Computed values

| Compound | Symmetry | Case | Method | Remark | Result |
|---|---|---|---|---|---|
| B-Ta2O5 | C2/c | interstitial Ag | DFT-HSE06 | further charges may be stable | ε(2+/3+) − Ev 0.90 eV; Ec − ε(2+/3+) 3.80 eV; ε(+/2+) − Ev 1.21 eV; Ec − ε(+/2+) 3.50 eV |
| TlLaGeSe4 | Pbca, #61 | H_i center | r2SCAN+rVV10 with HSE06 band edges | - | ε(−/+) − Ev 1.27 eV; Ec − ε(−/+) 0.72 eV |
| Na2CaZrSi2O7F2 | P21/c | interstitial H, in the growth that favours it most | r2SCAN with HSE06 band edges | - | ΔHf (EF = E_VBM + Eg/2) 0.83 eV |
| Ti2RhIrAs2 | Pm | Se on As's site, site 1a at 0.37 0 0.12, in the growth that favours it most | r2SCAN with HSE06 band edges | further charges may be stable | ΔHf (EF = E_VBM + Eg/2) 1.17 eV |
| perovskite YTiO3 | Pnma, #62 | - | r2SCAN+U | - | convex hull distance ΔE_hull 0.0 meV atom⁻¹; ρ_calc 5.28 g/cc |
| (0 0 1) C5H9Cl5MoNO2 surface | P21, #4 | outermost layer Cl (out of HCl), subsurface H (out of HCl) and C, from the bulk band edges | DFT-HSE06 | - | IP 6.5 eV |
| Na2PbI4 | Cmmm | Te on I's site, site 4g at 0.24 0 0 | r2SCAN+rVV10 with HSE06 band edges | - | ε(0/+) − Ev 0.42 eV; Ec − ε(0/+) 3.15 eV; ε(−/0) − Ev 0.95 eV; Ec − ε(−/0) 2.61 eV |
| MgZnTe2 | P-4m2, #115 | Zn_Te center | DFT-HSE06 | - | ε(+/2+) − Ev 1.11 eV; Ec − ε(+/2+) 1.43 eV; ε(0/+) − Ev 1.36 eV; Ec − ε(0/+) 1.18 eV; ε(−/0) − Ev 1.91 eV; Ec − ε(−/0) 0.63 eV |
| KBaYSi2O7 | P21/c, #14 | F_O center, site 4e at 0.26 0.54 0.63, in the growth that favours it most | r2SCAN with HSE06 band edges | - | ΔHf (EF = E_VBM + Eg/2) 0.22 eV |
| GaAl3N4 | Pmn21, #31 | V_N center, site 4b at 0.24 0.66 0.38 | r2SCAN with HSE06 band edges | - | ε(2+/3+) − Ev 0.73 eV; Ec − ε(2+/3+) 4.23 eV; ε(+/2+) − Ev 0.88 eV; Ec − ε(+/2+) 4.08 eV; ε(0/+) − Ev 3.90 eV; Ec − ε(0/+) 1.07 eV |
| (0001) glaserite-type Cs3NaMo2O8 surface | - | outermost layer half a plane of Cs, subsurface O, from the bulk band edges | DFT-r2SCAN | - | IP 6.7 eV |
| K4SnO4 (potassium orthostannate) | P-1, #2 | (-1 1 3) slab, outermost layer O, subsurface K, from the bulk band edges | DFT-r2SCAN | - | IP 4.4 eV |
| GeS2 (germanium disulphide) | I-42d, #122 | H_i center | r2SCAN with HSE06 band edges | - | ε(−/+) − Ev 2.23 eV; Ec − ε(−/+) 1.47 eV |
| Hf6C5 | C2/m, #12 | - | DFT-r2SCAN | - | V/N 14 A^3/atom |
| CsHoCdTe3 | Cmcm, #63 | Zr_Ho center | r2SCAN+rVV10 with HSE06 band edges | - | zero-phonon transition energy for hole capture by the q = 0 defect 1.15 eV; dFC (hole capture, initial charge state 0) 0.29 eV; mean phonon energy of the q → q + 1 hole-capture transition with q = 0 15 meV; lower bound on the electron–phonon coupling strength (Huang–Rhys S) for hole capture at defect charge 0 19.8; classical barrier for nonradiative hole capture in charge state 0 0.63 eV; vertical emission energy for radiative hole capture by the 0 state 0.86 eV |
| (0 1 1) C5H10N7NaO2 surface | P-1, #2 | outermost layer H (out of NaC3H2N), subsurface H (out of CH2), H (out of HN), CO (out of CNO), N, H, N (out of CNO), N (out of HN), CH (out of CH2), NaC3HN (out of NaC3H2N) and HN, from the bulk band edges | r2SCAN+rVV10 | - | IP 7.1 eV |